Simulation summary

compound, symmetry, case, measured, method, remark, result
orthorhombic RuWCN, Pmm2, in the unit cell of TaWCN, -, DFT-PBEsol, -, average DOS within approximately ±0.2 eV of the Fermi level 0.837 states/eV per atom; mean magnitude of the group velocity on the Fermi surface 2.908 10⁵ m/s
tetragonal ZnSnO2, P4mm, in the unit cell of CdSnO2, -, PBE+D3(BJ), -, average nearest-neighbor distance ⟨dNN⟩ 2.096 Å; average Zn-site bond length (4 nearest neighbors) 2.041 Å
rock-salt NbC, Fm-3m, -, "density 7.82 g/cm³ (face-centred cubic), a = 4.46 Å (fcc)", DFT-PBEsol, -, mass density 7.918 g/cm3; average nearest-neighbor distance ⟨dNN⟩ 2.224 Å; a-axis lattice constant 4.448 Å; average C-site bond length (6 nearest neighbors) 2.224 Å
hexagonal ordered Sn0.5Si0.5C, P6_3mc, -, -, DFT-PBEsol, -, effective mass of electrons 0.35 m_0
monoclinic ordered Sn0.125Si0.875C, Pm, -, -, GFN1-xTB (tight binding), -, frequency of the lowest Γ-point optical mode (negative values denote imaginary frequencies) 106.4 1/cm
tetragonal Li2Be2CTe, P4mm, -, -, r²SCAN+D3(BJ), doubtful: it includes the strain energy of another functional's geometry, formation energy from the elements -0.11 eV/atom
tetragonal Pb2ZrNbO6, P4/mmm, external pressure of 4 GPa, -, DFT-PBEsol, -, mean atomic volume 13.4 Å3/atom
rutile SnO2, P4_2/mnm, uniaxial strain ε = -3% along [001], "unstrained SnO2 (rutile, P42/mnm): highest zone-centre phonon 776 cm⁻¹ (B2g Raman)", DFT-PBEsol, without LO-TO splitting, top zone-centre optical mode 740 1/cm
InAlNSb, Pmm2, -, -, RPBE, -, average DOS within approximately ±0.2 eV of the Fermi level 0.324 states/eV per atom; mean magnitude of the group velocity on the Fermi surface 7.111 10⁵ m/s
monoclinic LiCoMo2O8, C2/c, -, -, PBE+U, -, max. atomic spin moment ms 3.060 Bohr magnetons
LiAgTa2O6, R3, -, -, DFT-PBE, doubtful, direction-averaged hole mass mh (harmonic mean) 1.852 m_0
hexagonal SbVSe4, P-6m2, -, -, PBE+D3(BJ), -, mean atomic volume 22.3 Å3/atom